A15 Zr3Au (Pm-3n), Pd substituting for Au, 1 in 8 / GGA-PBEsol / density of states within about 0.4 eV of the Fermi level: 0.989 states/eV per atom
MgSe₂Zn (No. 160), gallium-on-zinc substitution, substituted fraction x = 1/7 / GGA-PBE / substitution energy: 1.13 eV